r2SCAN meta-GGA run on In6Ni4Ho (I-42m) finished: formation energy = -0.34 eV per atom
r2SCAN meta-GGA run on Cs2SrCl4 (I4/mmm) finished: formation energy = -2.51 eV per atom
r2SCAN meta-GGA run on GaTi8C4 (I4/m) finished: formation energy = -0.76 eV per atom
r2SCAN meta-GGA run on YAgAl2 (R-3m) finished: formation energy = -0.46 eV per atom